Simulation summary

When HfSTe in Aem2, #39 (sheared by +2.25% between the [001] and [010] axes) is calculated with HSE06+D3(BJ) (remark: doubtful), the calculated E$_g$^dir is 0.971 eV. We ran PBE0-1/3 on In$_3$Al$_5$PAs$_7$ in Pm, #6 and found that its calculated E$_g$^dir is 3.100 eV and its median of the energy distribution of optical transitions is 6.172 eV. We ran HSE06 on NaLaCu$_2$I$_6$ in R-3, #148 and found that its calculated E$_g$^dir is 3.727 eV. We ran TPSS on Ga$_5$AlSb$_4$As$_2$ in Cm, #8 (remark: doubtful: the gap is so narrow that the bands may be crossed or inverted) and found that its calculated E$_g$^dir is 0.130 eV. We ran QSGW on TiRuAl$_2$ in F-43m, #216 ((111) biaxial strain, ε = +1.5%) and found that its calculated E$_g$^dir is 0.758 eV. When Na2AlGaS4 in C2 is calculated with HSE06, the calculated E$_g$^dir is 3.953 eV. We ran HSE06 on GeZr3SnO10 in R3m and found that its calculated E$_g$^dir is 3.942 eV. We ran r2SCANh on B4NP2As in Pm (remark: doubtful) and found that its calculated E$_g$^dir is 0.965 eV. When KPb$_2$F$_5$ in I4/mmm, #139 is calculated with DD-r2SCANH, the calculated E$_g$^dir is 6.567 eV. We ran HSE06 on Sr2CoH5 in I4mm and found that its calculated E$_g$^dir is 1.069 eV. When HgMg$_2$Te$_3$ in Imm2, #44 is calculated with MN15, the calculated E$_g$^dir is 2.930 eV. We ran PBEsol on Sn$_2$Cd$_3$S$_3$Se$_2$ in R3m, #160 and found that its calculated E$_g$^dir is 0.811 eV. We ran MS2 on tetragonal CaTiO$_3$ in I4/mcm, #140 (+2.4% axial strain in the [100] direction) and found that its calculated E$_g$^dir is 2.650 eV. When unstrained CaTiO3 (orthorhombic perovskite, Pnma) is measured, the smallest direct gap is 3.5 eV (Gamma-Gamma, approximate). When Cs$_2$ZrClBr$_5$ in I4mm, #107 is calculated with OFR2, the calculated E$_g$^dir is 2.879 eV. When In$_4$Ga$_2$P$_5$As in P3m1, #156 (+1.5% axial strain in the [1-100] direction) is calculated with evGW0@r2SCAN, the calculated E$_g$^dir is 0.908 eV. We ran r2SCAN on MgCu$_2$SiSSe$_3$ in Cm, #8 ((001) biaxial strain, ε = -0.8%) and found that its calculated E$_g$^dir is 1.484 eV.